DFT results

Compound & Symmetry & Theory & V/N [Å^3/atom] \\
\hline
Mn3N4 & Pnma & r²SCAN & 9.6 \\
monoclinic CuLaRhSn$_{2}$ & P2$_{1}$/m, monoclinic & r²SCAN & 21.8 \\
triclinic KMnSe$_{2}$ & P$\bar{1}$, triclinic & r2SCAN+rVV10 & 28.6 \\
tetragonal F$_{7}$Rb$_{3}$Zn & P4/mbm, tetragonal & r²SCAN & 17.2 \\
monoclinic AuF$_{3}$H$_{2}$K$_{6}$ & C2/m, monoclinic & r²SCAN & 23.0 \\
orthorhombic AlV$_{12}$Zn$_{3}$ & Pmmm, orthorhombic & r²SCAN & 13.8 \\
CuMg14ZnO16 & P4/mmm & r²SCAN & 9.3 \\
trigonal ordered Ba$_{0.5}$Sr$_{0.5}$AgBi & P$\bar{3}$m1, trigonal & r2SCAN+rVV10 & 31.0 \\
tetragonal BaPaS$_{4}$Tl & I4mm, tetragonal & r2SCAN+rVV10 & 30.5 \\
tetragonal La$_{2}$MgP$_{4}$Pt$_{3}$ & P$\bar{4}$m2, tetragonal & r²SCAN & 18.5 \\
orthorhombic NNb$_{3}$P & Cmcm, orthorhombic & r²SCAN & 13.8 \\
orthorhombic BaGa$_{2}$Te$_{4}$ & Cccm, orthorhombic & r2SCAN+rVV10 & 34.9 \\